Calculated properties

a-HfO2 slab with 6.7 surface OH per nm², trimethylindium adsorbed on a full inhibitor layer of aniline (bound by aniline + OH* → C6H6N* + H2O; 4.2 per nm²), less one molecule per cell,, surface cell area 1.19 nm², p = 10 Pa by transition-state theory on r2SCAN+rVV10 (remark: not checked against measurements; one patch of a glass that a learned potential made; with estimated vibrations) => log₁₀ of the equilibrium fractional surface coverage of the undissociated molecule at 250 °C, reactions excluded -5.3